Compound  System  Functional  Remark  Segregation energy from a substitutional site in bulk Ir (negative if bound) (most stable site) [eV]
Ta segregant at the N-terminated Ir(111)/TiN(111) coincidence interface  1.02 nm² of interface per solute atom, surface cell ratio 16:13, relative rotation 13.9°, residual TiN strain 0.8% / 0.8%  RPBE  not checked against measurements; an idealized interface, with no sites tried inside the TiN  -1.03
Sn segregated at the Σ3 (112)[1-10] symmetric tilt grain boundary in fcc Ir  area per solute atom of 0.72 nm²  DFT (PBEsol)  the same calculation in r2SCAN missed its lab check  -0.63